First-principles data

| Crystal | Symmetry | Method | Elastic stiffness c33 [GPa] | Elastic stiffness c44 [GPa] | Hill-averaged Poisson ratio | vL (polycrystal) [km s⁻¹] | Transverse elastic wave velocity in the polycrystal [km s⁻¹] | Debye temperature (elastic) [K] |
|---|---|---|---|---|---|---|---|---|
| hexagonal Rh₃Sc | P6₃/mmc | DFT-PBEsol | 390.1 | 76.04 | 0.303 | 5.758 | 3.059 | 416.6 |
| hexagonal MoZnN₂ | P6₃/mmc | DFT-PBEsol | 479.5 | 61.46 | 0.318 | 7.247 | 3.744 | 586.2 |